Calculated properties

According to PBE, SnGe7Si2 (space group R3m) has a mean atomic volume of 24 Å^3/atom.

According to PBEsol, Hf3TiC4 (space group Pmmm, no. 47) (biaxially strained by -2% in the (001) plane) has a mean atomic volume of 11 Å^3/atom.

At the PBEsol level, SnZrO3 (space group P4mm, no. 99) shows a mean atomic volume of 14 Å^3/atom.

According to LDA, Mg2MoN2Br (space group P-6m2) has a mean atomic volume of 14 Å^3/atom.